Simulation summary

With r2SCAN+rVV10, we obtain for a top Y atom (originally bonded to 5 O) carrying 3 Cl and 2 NMe3 (the surface has 3 H on its O atoms) on bare bixbyite Y2O3(111) surface (1.94 nm² cell) (remark: a state may be metastable) a Bader charge on Y of 2.16 e, a net Bader charge of all ligands of -2.36 e, a Δz(Y), outward positive of 2.25 Å, a shortest yttrium–surface bond length of 2.02 Å and a Nb(Y–surface), remaining of 1.